Calculated properties

Within WC, AgCu<sub>4</sub>NiSn<sub>2</sub> (space group Pm) is found to have a theoretical E<sub>g</sub> of 0.0 eV.
SrV<sub>10</sub>O<sub>15</sub> (space group Cmce) was studied in GAM (remark: doubtful: the cell isn't fully relaxed), where its magnetic moment equals 0.8 μB per atom.
KBe<sub>2</sub>F<sub>5</sub> (space group C2) (uniaxially strained by -1% along [001]) was studied in mBJ, where its theoretical min. direct gap equals 12.33 eV.
Within BEEF-vdW, Sn9Ge3Si8 (space group C2) (+1% uniaxial strain along [001]) is found to have a theoretical E<sub>g</sub> of 0.0 eV.
Within GGA-PBEsol, Ag<sub>2</sub>HfS<sub>2</sub>Se (space group C2/m) is found to have a theoretical min. direct gap of 0.983 eV.
C<sub>44</sub>H<sub>34</sub>N<sub>2</sub>S<sub>6</sub> (space group P-1) was studied in DFT-LDA, where its formation energy per atom equals -0.1 eV atom⁻¹.
Sc<sub>5</sub>SnS<sub>4</sub> (space group I4/m) was studied in GGA-PBEsol, where its electronic density of states near the Fermi level (within about 0.2 eV) equals 0.443 states/eV per atom.
MoIr (space group Pmma) was studied in GGA-PBEsol, where its formation energy per atom equals -0.3 eV atom⁻¹.
Within SevenNet-0 (machine-learned potential), Cs2Zn2SbP (space group P-6m2) is found to have a lowest Γ-point phonon frequency excluding acoustic modes (imaginary reported as negative) of 28.00 1/cm.
Sr<sub>4</sub>RhAg<sub>3</sub> (space group R-3m) was studied in HISS, where its elastic stiffness constant C<sub>33</sub> equals 55.95 GPa, its elastic stiffness constant C<sub>44</sub> equals 17.38 GPa, its polycrystalline Poisson's ratio ν (Hill average) equals 0.298, its longitudinal sound velocity v<sub>l</sub> (polycrystalline) equals 3.035 km/s, its polycrystalline transverse sound velocity equals 1.627 km/s and its elastic Debye temperature θ<sub>D</sub> equals 176.1 K.
Within MACE-MPA-0 (machine-learned potential), FeCu<sub>2</sub>Al<sub>4</sub> (space group R3m) is found to have a formation energy per atom of -0.3 eV atom⁻¹.
Mo<sub>4</sub>AuGeC<sub>2</sub> (space group P-6m2) was studied in GGA-PBEsol, where its elastic stiffness constant C<sub>33</sub> equals 345.4 GPa, its elastic stiffness constant C<sub>44</sub> equals 77.76 GPa, its polycrystalline Poisson's ratio ν (Hill average) equals 0.340, its longitudinal sound velocity v<sub>l</sub> (polycrystalline) equals 5.733 km/s, its polycrystalline transverse sound velocity equals 2.823 km/s and its elastic Debye temperature θ<sub>D</sub> equals 397.8 K.
TaW<sub>2</sub> (space group Fd-3m) was studied in PET-OMat-S (machine-learned potential), where its longitudinal sound velocity v<sub>l</sub> (polycrystalline) equals 4.563 km/s, its polycrystalline transverse sound velocity equals 2.244 km/s and its elastic Debye temperature θ<sub>D</sub> equals 288.6 K.
Within r²SCAN, rocksalt InP is found to have an electronic density of states near the Fermi level (within about 0.2 eV) of 0.502 states/eV per atom and an average electron speed at the Fermi level of 7.090 10⁵ m/s.
Within mBEEF, SrBaSb (space group I4/mmm) (remark: doubtful: it includes the strain energy of another functional's geometry) is found to have a formation energy per atom of -0.9 eV atom⁻¹.
Ti4Ru5Al (space group P4/mmm) (+2.4% uniaxial strain along [100]) was studied in SevenNet-l3i5 (machine-learned potential), where its E<sub>strain</sub> equals 5.899 meV atom⁻¹ and its uniaxial tensile stress (negative in compression) equals 5.413 GPa.
Na2ScTiSe4 (space group P2/m) was studied in optPBE-vdW, where its magnetic moment equals 0.1 μB per atom.
Within MGGAC, AlBNP (space group C2/m) (constrained to the GaBNP lattice) (remark: doubtful) is found to have a hole effective mass m<sub>h</sub>* harmonically averaged over directions of 0.623 mₑ.
Within r²SCAN, V<sub>2</sub>CrRuN<sub>4</sub> (space group P3m1) (uniaxially strained by -1.2% along [1-100]) is found to have a cell length a of 2.732 Å, a length of lattice vector c of 10.64 Å, a density ρ of 7.457 g/cm³, an average nearest-neighbor distance of 2.032 Å, a shortest center-to-vertex distance in the N coordination polyhedron of 1.991 Å and a longest N–neighbour distance in the first coordination sphere of 2.178 Å.
Within LAK, Pt2Si3 (space group P63/mmc) (+1% uniaxial strain along [11-20]) is found to have an average volume per atom of 16 Å^3/atom.
Ca<sub>2</sub>PtPdPb<sub>4</sub> (space group Amm2) was studied in r²SCAN, where its formation energy per atom equals -0.6 eV atom⁻¹.
Within GGA-PBEsol, ordered Hf<sub>1.5</sub>Zr<sub>0.5</sub>Ni<sub>2</sub>GaSb (space group C2) (uniaxially strained by -1.2% along [001]) is found to have a theoretical min. direct gap of 0.440 eV.
Within GGA-PBEsol, Y<sub>2</sub>Pd<sub>2</sub>O<sub>5</sub> (space group P4<sub>2</sub>/m) (constrained to the Y<sub>2</sub>Co<sub>2</sub>O<sub>5</sub> lattice) is found to have a theoretical E<sub>g</sub> of 1.5 eV.
Within GGA-PBEsol, Au<sub>4</sub>Ga<sub>3</sub>Bi<sub>3</sub> (space group P3m1) (+0.5% equibiaxial strain in (0001)) is found to have an average volume per atom of 23 Å^3/atom.